At the GGA-PBEsol level, YZn (Cmcm) shows a calculated energy band gap of 0.00 eV. Measurements on YZn (Pm-3m) find a band gap of 0 eV (a metal, no gap).
According to GGA-PBEsol, TaNb2Cr2Mo (Cmmm) (+2.4% isotropic strain within the (010) plane) has a DOS within ~0.2 eV of E_F of 0.802 states/eV per atom, an energy relative to the unstrained structure of 16.70 meV per atom and a direction-averaged in-plane stress σ_ip (positive for tension) of 6.992 GPa.
According to HSE06, ordered Hf0.5Zr0.5Li (P4mm) (lattice fixed to that of HfZrAg2) has a lowest optical phonon frequency at Γ (imaginary shown as negative) of 138.4 cm^-1.
According to PBEsol+DMFT, PtNi3 (R-3m) has a calculated energy band gap of 0.00 eV.